Calculated properties

formula, symmetry, case, method, calculated energy gap [eV]
tetragonal CoNi2Al2(001), I4/mmm, t_film = 14.4 Å, mBEEF, 0.0
orthorhombic ordered GaSe0.5S0.5, Pmn21, "ultrathin sheet, 2L", HSE06+D3, 2.7
ScPd5Ag2, -, "(100)-cut slab, ~8 Å thick ({110} of the parent tetragonal lattice)", HSE12, 0.0
Co3Pt, I4/mmm, -, PBEsol, 0.0